Simulation summary

Within r2SCAN, monoclinic NaScAs2O7 in C2, monoclinic is found to have a highest phonon frequency of 975 cm-1, a highest longitudinal phonon frequency at gamma of 974 cm-1, a mean phonon frequency of 396 cm-1, a Debye temperature of the mean phonon frequency of 759 K, a widest phonon gap of 216 cm-1 and a zero point energy of 73.6 meV/atom. Within r2SCAN+rVV10, hexagonal BaCuSb in P63/mmc, hexagonal (remark: may be too low, without LO-TO splitting) is found to have a highest phonon frequency of 175 cm-1. orthorhombic Cu3GeO4 in Pmn21, orthorhombic was studied in r2SCAN (remark: may be too low, without LO-TO splitting), where its highest phonon frequency equals 762 cm-1. Within r2SCAN, BaCd2Ge2 in I4/mmm is found to have a highest phonon frequency of 212 cm-1, a mean phonon frequency of 104 cm-1, a Debye temperature of the mean phonon frequency of 200 K, a widest phonon gap of 33 cm-1, a zero point energy of 19.4 meV/atom and an isochoric specific heat at 298 K of 0.240 J/(g K). SnVO(PO4) in P-1 was studied in r2SCAN+U, where its highest phonon frequency equals 1142 cm-1, its highest longitudinal phonon frequency at gamma equals 1133 cm-1, its mean phonon frequency equals 431 cm-1, its Debye temperature of the mean phonon frequency equals 827 K, its widest phonon gap equals 316 cm-1 and its zero point energy equals 80.2 meV/atom. Within r2SCAN, orthorhombic AgBF4 in Pnma, orthorhombic is found to have a highest phonon frequency of 1174 cm-1, a highest longitudinal phonon frequency at gamma of 1174 cm-1, a mean phonon frequency of 391 cm-1, a Debye temperature of the mean phonon frequency of 749 K, a widest phonon gap of 231 cm-1 and a zero point energy of 72.6 meV/atom. Within r2SCAN+rVV10, monoclinic Ba5P5I3 in C2/m, monoclinic is found to have a highest phonon frequency of 491 cm-1, a mean phonon frequency of 135 cm-1, a Debye temperature of the mean phonon frequency of 259 K, a widest phonon gap of 111 cm-1, a zero point energy of 25.1 meV/atom and an isochoric specific heat at 298 K of 0.252 J/(g K). monoclinic Ba2SiO2S2 in P21/m, monoclinic was studied in r2SCAN, where its highest phonon frequency equals 938 cm-1, its highest longitudinal phonon frequency at gamma equals 938 cm-1, its mean phonon frequency equals 279 cm-1, its Debye temperature of the mean phonon frequency equals 536 K, its widest phonon gap equals 237 cm-1 and its zero point energy equals 51.9 meV/atom. Within r2SCAN+rVV10, Y2SiCl2 in P-3m1 (remark: may be too low, without LO-TO splitting) is found to have a highest phonon frequency of 363 cm-1. Within r2SCAN, cubic double perovskite Sr2AlNbO6 is found to have a highest phonon frequency of 848 cm-1, a mean phonon frequency of 351 cm-1, a Debye temperature of the mean phonon frequency of 674 K, a widest phonon gap of 113 cm-1, a zero point energy of 65.3 meV/atom and an isochoric specific heat at 298 K of 0.492 J/(g K). ZnFeCrO4 in Imma was studied in r2SCAN+U, where its highest phonon frequency equals 676 cm-1, its mean phonon frequency equals 375 cm-1, its Debye temperature of the mean phonon frequency equals 719 K, its widest phonon gap equals 0 cm-1, its zero point energy equals 69.7 meV/atom and its isochoric specific heat at 298 K equals 0.553 J/(g K). hexagonal KCd(CO3)F in P-6c2, hexagonal was studied in r2SCAN, where its highest phonon frequency equals 1526 cm-1, its highest longitudinal phonon frequency at gamma equals 1526 cm-1, its mean phonon frequency equals 419 cm-1, its Debye temperature of the mean phonon frequency equals 804 K, its widest phonon gap equals 352 cm-1 and its zero point energy equals 78.0 meV/atom. Within r2SCAN+rVV10, tetragonal CuInSnSe4 in I-4, tetragonal is found to have a highest phonon frequency of 238 cm-1, a highest longitudinal phonon frequency at gamma of 238 cm-1, a mean phonon frequency of 137 cm-1, a Debye temperature of the mean phonon frequency of 264 K, a widest phonon gap of 16 cm-1 and a zero point energy of 25.6 meV/atom. Within r2SCAN, monoclinic Nd(OH)2Cl in P21/m, monoclinic is found to have a highest phonon frequency of 3770 cm-1, a highest longitudinal phonon frequency at gamma of 3770 cm-1, a mean phonon frequency of 725 cm-1, a Debye temperature of the mean phonon frequency of 1391 K, a widest phonon gap of 2948 cm-1 and a zero point energy of 134.9 meV/atom. triclinic SrMo2O5(SeO3)2 in P-1, triclinic was studied in r2SCAN+rVV10, where its highest phonon frequency equals 993 cm-1, its highest longitudinal phonon frequency at gamma equals 991 cm-1, its mean phonon frequency equals 380 cm-1, its Debye temperature of the mean phonon frequency equals 730 K, its widest phonon gap equals 54 cm-1 and its zero point energy equals 70.7 meV/atom. Within r2SCAN, orthorhombic GdLu7O12 in I212121, orthorhombic is found to have a highest phonon frequency of 621 cm-1, a mean phonon frequency of 309 cm-1, a Debye temperature of the mean phonon frequency of 593 K, a widest phonon gap of 56 cm-1, a zero point energy of 57.5 meV/atom and an isochoric specific heat at 298 K of 0.257 J/(g K). Within r2SCAN, NaCl-type DyAs is found to have a highest phonon frequency of 198 cm-1, a mean phonon frequency of 135 cm-1, a Debye temperature of the mean phonon frequency of 260 K, a widest phonon gap of 0 cm-1, a zero point energy of 25.2 meV/atom and an isochoric specific heat at 298 K of 0.202 J/(g K). orthorhombic InCl2 in Pnna, orthorhombic was studied in r2SCAN+rVV10, where its highest phonon frequency equals 347 cm-1, its highest longitudinal phonon frequency at gamma equals 347 cm-1, its mean phonon frequency equals 126 cm-1, its Debye temperature of the mean phonon frequency equals 243 K, its widest phonon gap equals 163 cm-1 and its zero point energy equals 23.5 meV/atom. Within r2SCAN, rhombohedral MgPt3(SO4)6 in R3, rhombohedral is found to have a highest phonon frequency of 1314 cm-1, a highest longitudinal phonon frequency at gamma of 1314 cm-1, a mean phonon frequency of 508 cm-1, a Debye temperature of the mean phonon frequency of 975 K, a widest phonon gap of 213 cm-1 and a zero point energy of 94.5 meV/atom. Within r2SCAN+rVV10, monoclinic BiGeTe3 in C2/m, monoclinic (remark: may be too low, without LO-TO splitting) is found to have a highest phonon frequency of 175 cm-1. Within r2SCAN, tetragonal BiHfSnO6 in P42nm, tetragonal (remark: has imaginary modes; may be too low, without LO-TO splitting) is found to have a highest phonon frequency of 732 cm-1. Within r2SCAN+rVV10, tetragonal MgIn2Te4 in I-4, tetragonal is found to have a highest phonon frequency of 272 cm-1, a highest longitudinal phonon frequency at gamma of 272 cm-1, a mean phonon frequency of 122 cm-1, a Debye temperature of the mean phonon frequency of 233 K, a widest phonon gap of 55 cm-1 and a zero point energy of 22.6 meV/atom. ScIr3B4 in P63/m was studied in r2SCAN, where its highest phonon frequency equals 1012 cm-1, its mean phonon frequency equals 348 cm-1, its Debye temperature of the mean phonon frequency equals 667 K, its widest phonon gap equals 0 cm-1, its zero point energy equals 64.7 meV/atom and its isochoric specific heat at 298 K equals 0.231 J/(g K). Within r2SCAN, trigonal AlAsO4 in P3121, trigonal is found to have a highest phonon frequency of 1043 cm-1, a highest longitudinal phonon frequency at gamma of 1043 cm-1, a mean phonon frequency of 466 cm-1, a Debye temperature of the mean phonon frequency of 894 K, a widest phonon gap of 248 cm-1 and a zero point energy of 86.6 meV/atom.